At the SevenNet-0 (machine-learned potential) level, TaNb3N4 (space group #187) shows a shear modulus (Hill average) of 88.20 GPa, a Young's modulus (Hill average) of 241.6 GPa, an elastic constant C11 of 373.3 GPa, an elastic constant C12 of 264.7 GPa, an elastic constant C13 of 261.1 GPa and an elastic constant C33 of 482.4 GPa.
According to PET-MAD-S 1.6+D3(BJ) (machine-learned potential), Mg3Cd3TeS5 (space group #157) has a shear modulus (Hill average) of 17.25 GPa, a Young's modulus (Hill average) of 46.97 GPa, a highest zone-centre vibration of the computed cell of 334.2 cm⁻¹ and an energy of mixing from MgCdS2 and MgCdTe2 in the P3m1 structure of 11.67 meV/atom.